DFT results

NiAlCr4S8 (F-43m), at 300 K by DFT (r2SCAN) → median phonon MFP for thermal transport 120 nm, median group speed of heat-conducting phonon modes 3.3 km/s, median τ of heat-carrying phonons 28 ps
ordered Hf0.125Ti0.875N (Fm-3m, no. 225), at 600 K by DFT (r2SCAN) → median phonon MFP for thermal transport 34 nm, median group speed of heat-conducting phonon modes 4.4 km/s, median τ of heat-carrying phonons 7.2 ps
CdO (P63mc), at 300 K by DFT (r2SCAN) → median phonon MFP for thermal transport 26 nm, median group speed of heat-conducting phonon modes 1.7 km/s, median τ of heat-carrying phonons 14 ps
Zn2SiO5 (Imm2), at 300 K by DFT (r2SCAN) → median phonon MFP for thermal transport 88 nm, median group speed of heat-conducting phonon modes 2.9 km/s, median τ of heat-carrying phonons 28 ps